ruthenium monoaluminide (Pm-3m, No. 221), step running along the [1-10] direction on the (110) facet, unreconstructed, one layer high, from the vicinal (4 4 -1) surface with terraces 11.9 Å wide, lowest-energy edge termination in PBEsol at midway chemical potentials, whose least coordinated atom is Al with 7 neighbours, with 0.5 more Al atoms per period than the crystal and its terraces would have / r2SCAN+rVV10 on rescaled PBEsol geometries (remark: such dipoles came out smaller than the few measured ones) / step dipole moment per period (positive if it lowers the work function): 0.080 D